First-principles data

* Zr3Ni2 (P4/mbm): DFT-r2SCAN ε2^inter(3 eV) 14, ε2^inter(5 eV) 8.0